Compound, Space group, Case, Method, Result
CuAu-ordered GaP0.5As0.5, -, -, r2SCAN+rVV10, average volume per atom 21.3 Å³ per atom
cubic Ba2TlSbO6, Fm-3m, -, DFT-r2SCAN, unit-cell parameter a 8.424 Å; ρ 7.742 g/cm3; average nearest-neighbor distance 2.209 Å
tetragonal La2YScGa4, P4/mmm, -, PET-OMAD-S (machine-learned potential), average volume per atom 22.6 Å³ per atom
monoclinic CrAs3Se6S2, C2/m, -, r2SCAN+rVV10, mean density of states in a window of roughly ±0.4 eV centred on E_F 0.330 states/eV per atom; electron spin polarization in an energy window around E_F 3.05 %; maximum local spin moment 2.697 Bohr magnetons
trigonal CuGaOSe, P3m1, under 5 GPa, DFT-PBEsol, average volume per atom 15.7 Å³ per atom
Ce2O3, P-3m1, "-4.5% biaxial strain in the (11-20) plane, other dimensions held", DFT-HSE06, magnetization M 0.40 Bohr magnetons per atom
wurtzite GeC, -, -1.5% biaxial strain parallel to (0001), LDA (VWN), theoretical direct band gap 3.342 eV
NaHgF3, R3c, -, BLYP+U, theoretical direct band gap 1.552 eV
tetragonal Ti5Al3, I4/mcm, using the Zr5Al3 cell parameters, DFT-r2SCAN, magnetization M 0.55 Bohr magnetons per atom
MoB-type WB, -, -, WC, mean density of states in a window of roughly ±0.2 eV centred on E_F 0.298 states/eV per atom
orthorhombic Fe5Pt4Co, Pmmm, -, MACE-MPA-0 (machine-learned potential), formation enthalpy -0.17 eV/atom
monoclinic Te2SeSO8, Cm, -2.4% axial strain along [100] at fixed cross-section, DFT-r2SCAN, conduction-band effective mass 0.56 m_e